Ir9Pt (P-6m2)
functional: MACE-MPA-0 (machine-learned potential)
shear modulus (VRH average): 135.4 GPa
Hill-averaged Young's modulus: 361.5 GPa
second-order elastic constant C11: 650.9 GPa
second-order elastic constant C12: 275.4 GPa
second-order elastic constant C13: 243.1 GPa
second-order elastic constant C33: 499.6 GPa

Co2PdSi2 (P4/mbm)
functional: MACE-MPA-0 (machine-learned potential)
shear modulus (VRH average): 67.82 GPa
Hill-averaged Young's modulus: 182.5 GPa
second-order elastic constant C11: 285.6 GPa
second-order elastic constant C12: 172.9 GPa
second-order elastic constant C13: 134.3 GPa
second-order elastic constant C33: 321.5 GPa

famatinite-type In3GaAs4 (I-42m)
functional: BEEF-vdW
shear modulus (VRH average): 26.89 GPa
Hill-averaged Young's modulus: 67.97 GPa
second-order elastic constant C11: 72.10 GPa
second-order elastic constant C12: 35.81 GPa
second-order elastic constant C13: 36.03 GPa
second-order elastic constant C33: 71.78 GPa

IrPt2Cu3 (Pmmm), with the lattice vectors of CoPt2Cu3
functional: SevenNet-l3i5 (machine-learned potential)
shear modulus (VRH average): 70.72 GPa
Hill-averaged Young's modulus: 196.4 GPa
Poisson's ratio ν_H in the Hill approximation: 0.389
speed of sound (longitudinal, polycrystalline): 4.865 km/s
polycrystalline shear wave velocity: 2.074 km/s
Debye temperature derived from elastic moduli: 296.7 K

Hf2Zr2Pt3Au (P1)
functional: PET-MAD-S 1.6 (machine-learned potential)
shear modulus (VRH average): 40.71 GPa
Hill-averaged Young's modulus: 109.5 GPa
ω_max(Γ) of the simulation cell: 193.7 cm-1
ΔE relative to the I4mm configuration: -10.09 meV atom⁻¹
Poisson's ratio ν_H in the Hill approximation: 0.345
speed of sound (longitudinal, polycrystalline): 3.476 km/s

Zr2PtNiSi2 (R3m)
functional: PET-OMat-S (machine-learned potential)
shear modulus (VRH average): 76.34 GPa
Hill-averaged Young's modulus: 192.8 GPa
second-order elastic constant C11: 233.0 GPa
second-order elastic constant C12: 90.96 GPa
second-order elastic constant C13: 81.22 GPa
second-order elastic constant C33: 245.3 GPa

BaYSe2H (P4/mmm)
functional: PET-MAD-S 1.6+D3(BJ) (machine-learned potential)
shear modulus (VRH average): 32.28 GPa
Hill-averaged Young's modulus: 79.87 GPa
second-order elastic constant C11: 133.0 GPa
second-order elastic constant C12: 28.61 GPa
second-order elastic constant C13: 9.99 GPa
second-order elastic constant C33: 100.8 GPa

MnPt3Ni4 (P4/mmm)
functional: PET-OMat-S (machine-learned potential)
remark: not the ground state
shear modulus (VRH average): 77.16 GPa
Hill-averaged Young's modulus: 204.0 GPa
second-order elastic constant C11: 321.5 GPa
second-order elastic constant C12: 122.5 GPa
second-order elastic constant C13: 157.2 GPa
second-order elastic constant C33: 220.7 GPa

Sr2PI (R-3m)
functional: DFT-r2SCAN
shear modulus (VRH average): 19.91 GPa
Hill-averaged Young's modulus: 49.27 GPa
second-order elastic constant C11: 64.65 GPa
second-order elastic constant C12: 17.52 GPa
second-order elastic constant C13: 17.72 GPa

BaB6 (Pm-3m)
functional: optB88-vdW
shear modulus (VRH average): 130.3 GPa
Hill-averaged Young's modulus: 300.5 GPa
second-order elastic constant C11: 373.2 GPa
second-order elastic constant C12: 30.02 GPa
second-order elastic constant C44: 108.2 GPa
Poisson's ratio ν_H in the Hill approximation: 0.153
experimental value: Young's modulus = 385.4 GPa (293 K)

CdZn3Se4 (I-42m)
functional: DFT-r2SCAN
shear modulus (VRH average): 25.66 GPa
Hill-averaged Young's modulus: 67.64 GPa
second-order elastic constant C11: 83.31 GPa
second-order elastic constant C12: 51.48 GPa
second-order elastic constant C13: 51.46 GPa

kesterite Cu2ZnSiS4 (I-4)
functional: DFT-r2SCAN
shear modulus (VRH average): 38.20 GPa
Hill-averaged Young's modulus: 99.88 GPa
second-order elastic constant C11: 118.4 GPa
second-order elastic constant C12: 67.89 GPa
second-order elastic constant C13: 71.54 GPa

L12 Sc3In
functional: MACE-MPA-0 (machine-learned potential)
shear modulus (VRH average): 43.04 GPa
Hill-averaged Young's modulus: 103.2 GPa
second-order elastic constant C11: 95.52 GPa
second-order elastic constant C12: 37.78 GPa
second-order elastic constant C44: 56.25 GPa
Poisson's ratio ν_H in the Hill approximation: 0.199

NbCu7 (Fm-3m)
functional: PET-OMat-S (machine-learned potential)
shear modulus (VRH average): 37.39 GPa
Hill-averaged Young's modulus: 102.8 GPa
second-order elastic constant C11: 163.6 GPa
second-order elastic constant C12: 123.7 GPa
second-order elastic constant C44: 56.85 GPa
Poisson's ratio ν_H in the Hill approximation: 0.375

CdHg3S4 (R3m)
functional: vdW-DF2
shear modulus (VRH average): 11.99 GPa
Hill-averaged Young's modulus: 32.81 GPa
second-order elastic constant C11: 62.23 GPa
second-order elastic constant C12: 33.40 GPa
second-order elastic constant C13: 29.08 GPa
second-order elastic constant C33: 66.33 GPa

Ni6AgAuZn4 (I4/mmm)
functional: PET-OMat-S (machine-learned potential)
shear modulus (VRH average): 39.96 GPa
Hill-averaged Young's modulus: 110.0 GPa
second-order elastic constant C11: 244.3 GPa
second-order elastic constant C12: 53.14 GPa
second-order elastic constant C13: 144.2 GPa
second-order elastic constant C33: 157.7 GPa

Mn4GaZn (Cmmm)
functional: SevenNet-l3i5 (machine-learned potential)
shear modulus (VRH average): 39.82 GPa
Hill-averaged Young's modulus: 108.8 GPa
Poisson's ratio ν_H in the Hill approximation: 0.367
speed of sound (longitudinal, polycrystalline): 4.820 km/s
polycrystalline shear wave velocity: 2.212 km/s
Debye temperature derived from elastic moduli: 323.5 K

Lu2Zr2S7 (Fd-3m), with the lattice vectors of La2Zr2S7
functional: DFT-PBEsol
shear modulus (VRH average): 22.88 GPa
Hill-averaged Young's modulus: 61.06 GPa
second-order elastic constant C11: 115.8 GPa
second-order elastic constant C12: 34.32 GPa
second-order elastic constant C44: 15.24 GPa

Rh5Zn4Al (P4/mmm)
functional: PET-OMAD-S (machine-learned potential)
shear modulus (VRH average): 87.39 GPa
Hill-averaged Young's modulus: 227.2 GPa
second-order elastic constant C11: 270.6 GPa
second-order elastic constant C12: 148.4 GPa
second-order elastic constant C13: 150.7 GPa
second-order elastic constant C33: 263.1 GPa

NbMo5 (P-3m1)
functional: PET-OMAD-S (machine-learned potential)
shear modulus (VRH average): 85.20 GPa
Hill-averaged Young's modulus: 228.8 GPa
second-order elastic constant C11: 349.8 GPa
second-order elastic constant C12: 179.2 GPa
second-order elastic constant C13: 198.1 GPa
second-order elastic constant C33: 330.3 GPa

Ti2Ge (I4/mcm)
functional: PET-OMat-S (machine-learned potential)
shear modulus (VRH average): 84.11 GPa
Hill-averaged Young's modulus: 207.2 GPa
second-order elastic constant C11: 218.4 GPa
second-order elastic constant C12: 82.99 GPa
second-order elastic constant C13: 77.85 GPa
second-order elastic constant C33: 244.8 GPa

Ca3LaNP2 (Immm)
functional: MACE-MPA-0+D3(BJ) (machine-learned potential)
shear modulus (VRH average): 37.04 GPa
Hill-averaged Young's modulus: 93.06 GPa
Poisson's ratio ν_H in the Hill approximation: 0.256
speed of sound (longitudinal, polycrystalline): 5.742 km/s
polycrystalline shear wave velocity: 3.288 km/s
Debye temperature derived from elastic moduli: 381.3 K

rocksalt YSb (Fm-3m)
functional: PET-MAD-S 1.6 (machine-learned potential)
shear modulus (VRH average): 35.92 GPa
Hill-averaged Young's modulus: 89.47 GPa
second-order elastic constant C11: 141.7 GPa
second-order elastic constant C12: 16.98 GPa
second-order elastic constant C44: 24.41 GPa
Poisson's ratio ν_H in the Hill approximation: 0.245

HfSe2 (R-3m)
functional: DFT (LDA)
shear modulus (VRH average): 17.14 GPa
Hill-averaged Young's modulus: 44.71 GPa
second-order elastic constant C11: 120.9 GPa
second-order elastic constant C12: 24.20 GPa
second-order elastic constant C13: 12.48 GPa